crystal  theory  remark  result
Rh(CH3CH(CH2)CH3)(PF3)2(ad) + H(ad) → Rh(PF3)2(ad) + CH3CH(CH3)CH3(ad) (RhAl(110) slab, Al/Rh termination)  harmonic transition-state theory on RPBE//rev-vdW-DF2  -  common logarithm of the rate constant of the forward reaction in s⁻¹ per site, at 200 °C and unit coverages 9.8; common logarithm of the rate constant of the forward reaction in s⁻¹ per site, at 300 °C and unit coverages 10.3; common logarithm of the rate constant of the forward reaction in s⁻¹ per site, at 400 °C and unit coverages 10.8; log10 of the reverse rate constant in s⁻¹ at 300 °C, per site at unit coverages -1.2
scission of surface-bound SiCl2CH3 into surface-bound CH3 and SiCl2 on Ni(111)  harmonic transition-state theory on optB88-vdW//rev-vdW-DF2  the same calculation in rev-vdW-DF2 missed its lab check on barriers  200 °C forward rate constant, log10(k/s⁻¹) 4.2; 300 °C forward rate constant, log10(k/s⁻¹) 5.6; 400 °C forward rate constant, log10(k/s⁻¹) 6.6; log10 of the reverse rate constant in s⁻¹ at 300 °C, per site at unit coverages 7.0